Sr₂MgBiP (No. 36) by r²SCAN+rVV10 and r²SCAN => mean longitudinal polar phonon 24 meV
B1 barium telluride by r²SCAN+rVV10 and r²SCAN => mean longitudinal polar phonon 17 meV
potassium ditelluride (No. 189) by r²SCAN+rVV10 and r²SCAN => mean longitudinal polar phonon 16 meV
Ca₃TeS₂ (No. 164) by r²SCAN+rVV10 and r²SCAN => mean longitudinal polar phonon 38 meV
Ba₄Zr₃S₁₀ (No. 139) by r²SCAN+rVV10 and r²SCAN => mean longitudinal polar phonon 35 meV
YBiO₄ (No. 15) by r2SCAN => mean longitudinal polar phonon 55 meV
BaYSe₂F (No. 123) by r²SCAN+rVV10 and r²SCAN => mean longitudinal polar phonon 23 meV
Bi2ZnPdO6 (R3) by r2SCAN => mean longitudinal polar phonon 42 meV
YInS2 (R3m) by r²SCAN+rVV10 and r²SCAN => mean longitudinal polar phonon 25 meV
YWN₃ (No. 26) by r2SCAN => mean longitudinal polar phonon 72 meV
YAgTeS (No. 166) by r²SCAN+rVV10 and r²SCAN => mean longitudinal polar phonon 25 meV
BiSb3Te6 (Cm) by r²SCAN+rVV10 and r²SCAN => mean longitudinal polar phonon 15 meV
SrMg₂BiSb (No. 156) by r²SCAN+rVV10 and r²SCAN => mean longitudinal polar phonon 23 meV
Zr3SnO8 (I-42m) by r2SCAN => mean longitudinal polar phonon 58 meV
SrAg₂SnS₄ (No. 23) by r2SCAN => mean longitudinal polar phonon 22 meV
Ba₂Ca₃Sb₄ (No. 14) by r²SCAN+rVV10 and r²SCAN => mean longitudinal polar phonon 18 meV
Al₂CS (No. 115) by r2SCAN => mean longitudinal polar phonon 78 meV
hexatitanic acid (No. 12) by r2SCAN => mean longitudinal polar phonon 91 meV
terbium oxysulfide (No. 164) by r2SCAN => mean longitudinal polar phonon 57 meV
GeSb₄S₇ (No. 11) by r²SCAN+rVV10 and r²SCAN => mean longitudinal polar phonon 25 meV
BaCaGe (No. 62) by r2SCAN => mean longitudinal polar phonon 17 meV
perovskite SrHfS3 (Pnma) by r2SCAN => mean longitudinal polar phonon 34 meV
SnSbO4 (Cmmm) by r2SCAN => mean longitudinal polar phonon 58 meV
Ag₃(SO₄)F (No. 215) by r2SCAN => mean longitudinal polar phonon 38 meV
AgCNH₂S₂ (No. 122) by r2SCAN => mean longitudinal polar phonon 22 meV
Zr₂FePdSb₂ (No. 122) by r2SCAN => mean longitudinal polar phonon 32 meV
wurtzite ZnTe (P63mc) by r²SCAN+rVV10 and r²SCAN => mean longitudinal polar phonon 26 meV
Ca₆Sb₂AsP (No. 14) by r²SCAN+rVV10 and r²SCAN => mean longitudinal polar phonon 21 meV
InSbSe (No. 8) by r²SCAN+rVV10 and r²SCAN => mean longitudinal polar phonon 17 meV
La2Sn2O7 (Fd-3m) by r2SCAN => mean longitudinal polar phonon 62 meV
La₃MgAlS₇ (No. 173) by r2SCAN => mean longitudinal polar phonon 34 meV
ScInS₃ (No. 36) by r²SCAN+rVV10 and r²SCAN => mean longitudinal polar phonon 41 meV